Calculations on orthorhombic tantalum monophosphide [Cmcm] ((001) biaxial strain, ε = +2%) with SCAN yield a V/N of 15.8 Å^3/atom.

Calculations on RbLiCrO4 [P31c] with vdW-DF-cx yield an E<sub>form</sub> of -2.25 eV atom⁻¹.

With DD-RSH-CAM, we obtain for triclinic AlSF [P-1] a theoretical lowest direct bandgap of 6.129 eV.

Calculations on tetragonal InCuSb [I4mm] with HSE03 (remark: doubtful) yield a Fermi velocity averaged over the Fermi surface of 11.40 10⁵ m/s.

With PBEsol, we obtain for CaRuFeP2 [I-4m2] a lowest zone-center optical phonon frequency (negative if imaginary) of 185.4 cm^-1.

Calculations on cubic CuCo<sub>4</sub>Se<sub>8</sub> [F-43m] ((111) biaxial strain, ε = -1%) with r2SCAN yield a unit-cell edge length a of 9.851 Å, a density of 6.470 g/cm³, an average nearest-neighbor distance of 2.337 Å, a shortest center-to-vertex distance in the Se coordination polyhedron of 2.328 Å, a maximum first-shell Se–neighbour separation r<sub>max</sub> of 2.387 Å and a strain component in the direction normal to (111) of 1.207 %.

Calculations on tetragonal zirconium silicon sulfide [P4/nmm] with PBEsol yield a lowest zone-center optical phonon frequency (negative if imaginary) of 130.5 cm^-1.

Calculations on tetragonal Na<sub>2</sub>CsSbSe<sub>4</sub> [I-42m] with SCAN+rVV10 yield a theoretical VBM–CBM gap of 1.84 eV.

With PET-MAD-S 1.6 (machine-learned potential), we obtain for tetragonal ZnTl<sub>2</sub>F<sub>4</sub> [I4/mmm] ((001) biaxial strain, ε = -1%) an E(ε) − E(0) of 0.862 meV/atom and a mean biaxial stress (tension positive) of -0.845 GPa.

Calculations on tetragonal PtFeCaSi<sub>2</sub> [I-4m2] with r2SCAN yield an average DOS within approximately ±0.2 eV of the Fermi level of 0.366 states/eV per atom.

Calculations on hexagonal Al<sub>3</sub>NiIn<sub>3</sub>Ge<sub>2</sub> [P-62m] with HSE06 yield a C33 of 129.0 GPa, a C44 of 38.01 GPa, a Voigt-Reuss-Hill Poisson ratio ν<sub>VRH</sub> of 0.316, a longitudinal sound speed in the polycrystalline material of 4.339 km s⁻¹, a shear sound speed (polycrystalline) of 2.250 km s⁻¹ and a Debye temperature Θ<sub>D</sub> from the average sound velocity of 282.2 K.

Calculations on monoclinic CuZnGa<sub>2</sub>In<sub>2</sub>O<sub>8</sub> [Pm] (-2% [010] uniaxial strain) with HSE06 yield a largest local spin magnetic moment μ<sub>spin</sub> of 0.777 μB.

With SevenNet-l3i5 (machine-learned potential), we obtain for orthorhombic Pt<sub>6</sub>Co<sub>5</sub>Mo [Immm] (under 2 GPa pressure) a V/N of 13.7 Å^3/atom.

With r2SCAN, we obtain for TiZrO4 [C2/m] (-3% uniaxial strain along [001]) a maximum first-shell Ti–neighbour separation r<sub>max</sub> of 2.145 Å and an avg. transverse strain ε<sub>T</sub> of 0.967 %.

Calculations on cubic Ni<sub>3</sub>SnS<sub>4</sub> [P-43m] with r2SCAN yield a V/N of 17.3 Å^3/atom.

Calculations on orthorhombic Pd<sub>2</sub>Ta [Immm] with r2SCAN yield an E<sub>form</sub> of -0.46 eV atom⁻¹.